Ru(cyclo[C(CHCH3)CHCHCHCHCH])(CH2CHCHCH2) surface species on (10-11)-oriented ruthenium by rev-vdW-DF2 (remark: a bond is so stretched that an adsorbate may be little more than its pieces) => shortest bond from adsorbate Ru to surface Ru 2.40 Å, shortest bond from adsorbate C to surface Ru 2.15 Å, longest Ru-C bond length within the adsorbate 2.34 Å, longest C-C bond length within the adsorbate 1.52 Å
RuO2 adsorbed on Ru/Si-terminated CsCl-type RuSi(110) by rev-vdW-DF2 (remark: the surface itself rearranges) => shortest bond from adsorbate Ru to surface Ru 2.34 Å, shortest bond from adsorbate O to surface Si 1.62 Å, Ru-O bond length within the adsorbate 1.95 Å
RuCp2 adsorbed on Al-terminated RuAl(100) precovered with 22.3 Ru per nm², 1.61 nm² cell by rev-vdW-DF2 (remark: it may split as it lands; the search may have missed a lower arrangement of the layer) => shortest bond from adsorbate Ru to surface Ru 2.30 Å, shortest bond from adsorbate C to surface Ru 2.10 Å, longest C-C bond length within the adsorbate 1.51 Å, longest Ru-C bond length within the adsorbate 2.37 Å